According to B2GP-PLYP-D3(BJ)//ωB97X-D3(BJ), H⁺ fragment ion production via e⁻ + MoH4 → MoH3 + H⁺ + 2e⁻ in the gas phase (remark: not checked against measurements) has a thermochemical threshold energy at 0 K of 15.97 eV.
At the B2GP-PLYP-D3(BJ)//ωB97X-D3(BJ) level, H⁺ fragment ion production via e⁻ + CHF2CH2 → CHF2CH + H⁺ + 2e⁻ in the gas phase (parent molecule: 2,2-difluoroethyl radical) (remark: not checked against measurements) shows a thermochemical threshold energy at 0 K of 18.26 eV.
At the CCSD(T)//ωB97X-D3(BJ) level, the gas-phase dissociative electron attachment e⁻ + Ir(allyl)(CO) → Ir(CO)⁻ + allyl (remark: not checked against measurements) shows a thermochemical threshold energy at 0 K of 1.58 eV.
At the r²SCAN-D4//ωB97X-D3(BJ) level, the gas-phase dissociative ionization e⁻ + PMe2(NCO) → PMe2⁺ + NCO + 2 e⁻ (remark: not checked against measurements) shows a thermochemical threshold energy at 0 K of 11.74 eV.